{"formula": "film of ZnO(10-10) (P6₃mc) on CaSb₂O₆(10-11) (P-31m)", "xc": "r2SCAN+rVV10 with HSE06 band edges", "E_v(ZnO) - E_v(CaSb₂O₆) [eV]": 1.51, "E_c(ZnO) - E_c(CaSb₂O₆) [eV]": -0.770}
{"formula": "ZrS₃/Bi₂Te₃ van der Waals heterostructure", "xc": "r2SCAN+rVV10", "interlayer adhesion energy [meV Å⁻²]": 14.9, "interlayer spacing [Å]": 3.51, "interface dipole barrier [eV]": -0.00879}
{"formula": "MgS(100) (Fm-3m) deposited on MgTe₂(100) (Pa-3)", "xc": "r2SCAN+rVV10", "ideal work of separation (W_sep) [J/m²]": 0.339, "shortest nearest-neighbour distance across the interface [Å]": 3.10, "potential step due to the interface dipole [eV]": 0.0275}
{"formula": "film of GaSe(0001) (P-6m2) on La₂O₃(0001) (P-3m1)", "xc": "r2SCAN+rVV10 with HSE06 band edges", "E_v(GaSe) - E_v(La₂O₃) [eV]": 0.697, "E_c(GaSe) - E_c(La₂O₃) [eV]": -2.80}
{"formula": "PtSe₂/WSi₂N₄ van der Waals heterostructure", "xc": "r2SCAN+rVV10", "interlayer adhesion energy [meV Å⁻²]": 16.9, "interlayer spacing [Å]": 3.42, "interface dipole barrier [eV]": 0.171}
{"formula": "TiSi₂(010) (Cmcm) deposited on AlGaN₂(010) (Pmc2₁) [wurtzite (10-10)]", "xc": "r2SCAN+rVV10", "shortest nearest-neighbour distance across the interface [Å]": 1.84, "potential step due to the interface dipole [eV]": 1.48}
{"formula": "Ti₅Ge₃/InAs(110) Schottky contact", "xc": "r2SCAN", "γ_int [J/m²]": 0.521}
{"formula": "PbGa₄O₈", "sg": "#12", "xc": "r2SCAN+rVV10", "net magnetization [μ_B/atom]": 0.00}
{"formula": "Os(0001) on top of Mo₂C(101) (ζ-Fe2N structure)", "xc": "r2SCAN+rVV10", "separation work [J/m²]": 4.49, "work of adhesion (limited to the metal's work of cohesion) [J/m²]": 4.49, "Young–Dupré contact angle [deg]": 76.6, "interfacial separation [Å]": 1.88}
{"formula": "WTeS/WTe₂ van der Waals heterostructure", "xc": "HSE06 with r2SCAN's spin-orbit shift", "calculated E_g(WTe₂) [eV]": 1.14, "calculated E_g(WTeS) [eV]": 1.65}
{"formula": "AlGaAs (Al content 12.5%)/GaAsSb (Sb content 43.75%) heterojunction, strained to GaAs (001)", "xc": "HSE06 + SOC", "E_c(GaAs₀.₅₆₂₅Sb₀.₄₃₇₅) - E_c(Al₀.₁₂₅Ga₀.₈₇₅As) [eV]": 0.0868, "E_v(Al₀.₁₂₅Ga₀.₈₇₅As) - E_v(GaAs₀.₅₆₂₅Sb₀.₄₃₇₅) [eV]": -0.660, "calculated E_g(Al₀.₁₂₅Ga₀.₈₇₅As) [eV]": 1.44, "calculated E_g(GaAs₀.₅₆₂₅Sb₀.₄₃₇₅) [eV]": 0.866}
{"formula": "KF(100) (Fm-3m) deposited on CaCl₂(010) (Pnnm)", "xc": "r2SCAN+rVV10", "ideal work of separation (W_sep) [J/m²]": 0.198, "shortest nearest-neighbour distance across the interface [Å]": 2.13, "potential step due to the interface dipole [eV]": -1.32}
{"formula": "Fm-3m LiF(100) on P63/mmc CuAlO2(10-10)", "xc": "r2SCAN+rVV10 with HSE06 band edges", "E_v(LiF) - E_v(CuAlO₂) [eV]": -4.90, "E_c(LiF) - E_c(CuAlO₂) [eV]": 3.45}
{"formula": "CaF₂(111) (Fm-3m) deposited on BiOCl(001) (P4/nmm)", "xc": "r2SCAN+rVV10", "ideal work of separation (W_sep) [J/m²]": 0.204, "shortest nearest-neighbour distance across the interface [Å]": 2.92, "potential step due to the interface dipole [eV]": 0.143}
{"formula": "ZrNCl/GaS van der Waals heterostructure", "xc": "HSE06 with r2SCAN's spin-orbit shift", "calculated E_g(GaS) [eV]": 3.30, "calculated E_g(ZrNCl) [eV]": 2.88}
{"formula": "Ba₃In₂O₆(001) (I4/mmm) deposited on ZrO₂(001) (P4₂/nmc)", "xc": "r2SCAN+rVV10", "ideal work of separation (W_sep) [J/m²]": 1.19, "shortest nearest-neighbour distance across the interface [Å]": 1.89, "potential step due to the interface dipole [eV]": -2.61}